[GGA-PBEsol] TiP [I41md]: density of states within about 0.4 eV of the Fermi level = 0.853 states/eV per atom, spin polarisation near the Fermi level = -2.67 %, largest spin moment on one atom = 0.228 μB
[r2SCAN+rVV10] Co4InS8 [F-43m], neutral In-on-S antisite (4-fold site), 26-atom host supercell: density of states within about 0.4 eV of the Fermi level = 0.347 states/eV per atom
[rev-vdW-DF2] Hf4CuGa [P4/mcc], neutral B interstitial, 24-atom cell: density of states within about 0.4 eV of the Fermi level = 0.949 states/eV per atom
[HSE12s] Ti2GaN [P63/mmc], Mn substituting for Ti, 1 in 16: density of states within about 0.4 eV of the Fermi level = 0.283 states/eV per atom, spin polarisation near the Fermi level = -9.04 %, net spin moment of the cell = 4.229 μB, largest spin moment on one atom = 4.127 μB
[rVV10] HfFe4Pt [F-43m]: density of states within about 0.4 eV of the Fermi level = 0.993 states/eV per atom, spin polarisation near the Fermi level = -18.59 %, largest spin moment on one atom = 1.860 μB
[GFN1-xTB (tight binding)] GeSi7 [R-3m], Mg substituting for Si (next to 6 Si), 1 in 28: density of states within about 0.4 eV of the Fermi level = 0.710 states/eV per atom
[LDA] Ca3Mg2Ag [P4/mmm], neutral Ca vacancy (13-fold site), 24-atom cell: density of states within about 0.4 eV of the Fermi level = 0.789 states/eV per atom
[optB86b-vdW] Y2Pd6B [Fm-3m], neutral Pd-on-Y antisite, 36-atom host supercell: density of states within about 0.4 eV of the Fermi level = 0.404 states/eV per atom
[vdW-DF-cx] Nb4CoAs [P4/mcc], neutral As-on-Nb antisite, 24-atom host supercell: density of states within about 0.4 eV of the Fermi level = 0.828 states/eV per atom
[HSE] Hf2TaNb3N6 [P3m1], Zr substituting for Hf (site 1 of 2), 1 in 8: density of states within about 0.4 eV of the Fermi level = 0.184 states/eV per atom
[LDA] Sc2Ti2N3 [P-1]: density of states within about 0.4 eV of the Fermi level = 0.415 states/eV per atom
[MS-B86bl] Ca8PdAu5 [I-4], neutral N interstitial, 28-atom cell: density of states within about 0.4 eV of the Fermi level = 0.501 states/eV per atom
[GGA-PBEsol] MnFe2Co2 [P3m1], Ga atom occupying a Fe lattice site (next to 9 Fe and 3 Mn), 25% Ga doping (remark: doubtful): density of states within about 0.4 eV of the Fermi level = 1.239 states/eV per atom, spin polarisation near the Fermi level = -1.13 %, net spin moment of the cell = 6.856 μB, largest spin moment on one atom = 1.998 μB
[GGA-PBEsol] Ti6TaAlC4 [P-6m2], neutral missing Ti atom (site 1 of 3), 48-atom host supercell: density of states within about 0.4 eV of the Fermi level = 0.505 states/eV per atom
[r²SCAN] MnFePd3Ni3 [P4mm], Cu atom occupying a Mn lattice site, substitution level 1/4: density of states within about 0.4 eV of the Fermi level = 0.600 states/eV per atom, spin polarisation near the Fermi level = -49.23 %, net spin moment of the cell = 36.26 μB, largest spin moment on one atom = 3.938 μB
[BEEF-vdW] Au [C2/m] (remark: doubtful): density of states within about 0.4 eV of the Fermi level = 0.249 states/eV per atom
[optB88-vdW] Au3In3BiSb2 [P3m1], Pt substituting for Au (next to 4 In and 4 Sb), 1 in 12 (remark: doubtful): density of states within about 0.4 eV of the Fermi level = 0.426 states/eV per atom
[GGA-PBEsol] Zr4InN3 [P63/mmc], neutral missing Zr atom (3-fold site), 48-atom host supercell: density of states within about 0.4 eV of the Fermi level = 0.330 states/eV per atom
[HSE12] Ag2In5 [I4/mmm]: density of states within about 0.4 eV of the Fermi level = 0.336 states/eV per atom
[optPBE-vdW] HfZr2S2Te4 [Cm]: density of states within about 0.4 eV of the Fermi level = 0.285 states/eV per atom
[PBEsol+D3(BJ)-ATM] URhSn [P-62m], neutral Sn-on-U antisite, 27-atom host supercell: density of states within about 0.4 eV of the Fermi level = 1.804 states/eV per atom, spin polarisation near the Fermi level = 73.81 %, net spin moment of the cell = 15.66 μB, largest spin moment on one atom = 1.829 μB
[SOGGA] PtAu4Ag [Cmmm]: density of states within about 0.4 eV of the Fermi level = 0.320 states/eV per atom
[r2SCAN+SOC] TiIrCuAl [F-43m], neutral Cu-on-Al antisite, 32-atom host supercell: density of states within about 0.4 eV of the Fermi level = 0.636 states/eV per atom
[HSE] Zr2In [P63/mmc], neutral missing Zr atom (14-fold site), 36-atom host supercell: density of states within about 0.4 eV of the Fermi level = 0.733 states/eV per atom
[GGA-PBEsol] Fe6Co4PdNi [P4mm], Mn substituting for Fe (site 6 of 6), 16.7% Mn: density of states within about 0.4 eV of the Fermi level = 0.942 states/eV per atom, spin polarisation near the Fermi level = -42.21 %, net spin moment of the cell = 24.67 μB, largest spin moment on one atom = 2.977 μB
[HSE] Ca3Pt8In [R3m], Cd atom occupying an In lattice site, substitution level 1/4: density of states within about 0.4 eV of the Fermi level = 0.384 states/eV per atom
[GGA-PBEsol] NbMo4 [I4/m], Zr atom occupying a Nb lattice site, substitution level 1/5: density of states within about 0.4 eV of the Fermi level = 0.554 states/eV per atom
[GGA-PBEsol] AgRa2ReS4O2 [I4/mmm]: density of states within about 0.4 eV of the Fermi level = 0.329 states/eV per atom
[SOGGA11] CaNi4Sb2 [P42/mnm], neutral Ca vacancy, 28-atom cell: density of states within about 0.4 eV of the Fermi level = 0.883 states/eV per atom
[r²SCAN] Ca2CuGa3Al4 [C222], Hg atom occupying a Ga lattice site (5-fold site), substitution level 1/9: density of states within about 0.4 eV of the Fermi level = 0.253 states/eV per atom
[r²SCAN] SrPt2Cd4 [P42/mnm], Pd atom occupying a Pt lattice site, substitution level 1/8: density of states within about 0.4 eV of the Fermi level = 0.351 states/eV per atom
[LDA] CrMoB2 [Amm2]: density of states within about 0.4 eV of the Fermi level = 0.634 states/eV per atom